Simulation summary

formula	case	theory	remark	intensity-weighted band centre (harmonic) [1/cm]
α-cristobalite SiO2(101) with 4.9 single silanols per nm²	band of the Hf-N stretch of N bonded to two C and Hf (mixed with the skeletal bend at N bonded to two C and Hf; rock of CH3 bonded to N; 2 modes per cell) at the reacting site after the step Ge-O-H* + Hf(NMe2)4 → Ge-O-Hf(NMe2)3* + HNMe2 (earlier: GeCl4 binds at O-H and loses Cl as HCl, then H2O replaces the grafted group's Cl with OH, releasing HCl (three times)), 1.6 nm² cell	PBEsol	such values missed their lab check in r2SCAN+rVV10; the product may have lower forms	508